Computed values

BEEF-vdW on rev-vdW-DF2 geometries gives an ordered monolayer of the silanetriol C12H28O3Si (O-H* + R-Si(OH)3 → O-Si(OH)2R* + H2O, R = dodecyl) on α-quartz SiO2(10-10) with 7.6 vicinal silanols per nm² (3.82 molecules per nm², 1 per cell) (remark: not checked against measurements; the silanes aren't cross-linked) a reaction energy per molecule relative to the uncoated surface and gas-phase molecules (negative = favorable) of -1.09 eV. DD-PBE0 on HSE06 geometries gives Ti on Hf's site next to interstitial Li in monoclinic HfO2 in P21/c (charge 0, spin 1/2, about C1 symmetry, nucleus: Hf with 7 O at 2.06 to 2.26 Å, 3.39 Å from the atom with the most spin) a Voronoi atomic spin population ρ of 0.003 electrons.